Simulation summary

DFT-r2SCAN predicts that a regular Si-O bond near the interface of amorphous HfO2 on amorphous SiO2 (1.3 Å into the amorphous SiO2 from interface 1, total charge 0, reaction: Si-O + a free H atom → Si• + H-O) (remark: one path at one site in one model; the bonds that change differ from those named; the path may cross electronic states; an end point may not be fully relaxed; more than one step, with one saddle converged; the path dips below its end; only H's modes are counted; not checked against measurements) has a zero-point correction to the forward barrier (with hydrogen) of 0.040 eV, a zero-point correction to the forward barrier (with deuterium) of 0.028 eV, a zero-point correction to the reverse barrier (with hydrogen) of -0.207 eV, a zero-point correction to the reverse barrier (with deuterium) of -0.146 eV, a zero-point correction to the reaction energy (with hydrogen) of 0.246 eV and a zero-point correction to the reaction energy (with deuterium) of 0.174 eV. DFT-r2SCAN gives a Si dangling bond (backed by two C and one N) near the interface of nitrided SiO2 on 4H-SiC(11-20) (0.6 Å into the 4H-SiC from interface 2, total charge 0, reaction: Si-H + HF → Si-F + H2) (remark: one path at one site in one model; only H's modes are counted; not checked against measurements) a zero-point correction to the forward barrier (with hydrogen) of -0.117 eV, a zero-point correction to the forward barrier (with deuterium) of -0.083 eV, a zero-point correction to the reverse barrier (with hydrogen) of -0.062 eV, a zero-point correction to the reverse barrier (with deuterium) of -0.044 eV, a zero-point correction to the reaction energy (with hydrogen) of -0.056 eV and a zero-point correction to the reaction energy (with deuterium) of -0.039 eV.